Calculations on MgZnO2 (Pmc21) with Sb on 6.25% of the Mg sites (1.3×10²¹ cm⁻³) (ordered alloy, periodic array of neutral dopants, at the undoped r2SCAN lattice, site symmetry m, no spin-orbit coupling) with TASK on r2SCAN geometries (remark: the same calculation in HSE06 missed its lab check; another form is close in energy, and other methods may prefer it) yield a calculated change in the band gap on doping (between the host-like band edges) of 0.204 eV.

With HSE06 on r2SCAN geometries, we obtain for Ga-doped MgZnO2 (Pmc2₁), 6.25% Ga_Zn, 1.3×10²¹ cm⁻³ (non-SOC calculation, ordered alloy host at its undoped r2SCAN lattice constants, periodic neutral impurity array) (remark: this method missed its lab check) a calculated change in the band gap on doping (between the host-like band edges) of -0.213 eV.

With LAK on r2SCAN geometries, we obtain for oxygen-doped 4H-SiC (P6_3mc) with [O_C] = 7.6×10²⁰ cm⁻³ (1.56% of that sublattice) (charge-neutral periodic doping, quasicubic site bonded to 4 silicon atoms, cell fixed to the undoped r2SCAN lattice, dopant site symmetry m, no spin-orbit interaction) (remark: not checked against measurements; another form is close in energy, and other methods may prefer it; other states lie between the host-like edges) a calculated change in the band gap on doping (between the host-like band edges) of 0.055 eV.

With LAK on r2SCAN geometries, we obtain for S-doped AlAs (F-43m, 6.8×10²⁰ cm⁻³, 3.12% of As sites substituted) (neutral dopants in a periodic supercell, undoped r2SCAN lattice parameters, without SOC) (remark: the same calculation in HSE06 missed its lab check) a calculated change in the band gap on doping (between the host-like band edges) of 0.014 eV.